r²SCAN+rVV10 predicts that Li8PbHg4Sn3Te16 (Pm, monoclinic) has a B0 of 27 GPa.
r2SCAN meta-GGA predicts that Rh2O3(II)-type gallium oxide has a B0 of 235 GPa. In experiments on Ga2O3 (β, C2/m), the bulk modulus is 202 GPa.
r2SCAN meta-GGA gives Ba3Si4 (Cmcm, orthorhombic) a B0 of 35 GPa.
r²SCAN+U gives LiMn2FeO6 (C2/m, monoclinic) a B0 of 75 GPa.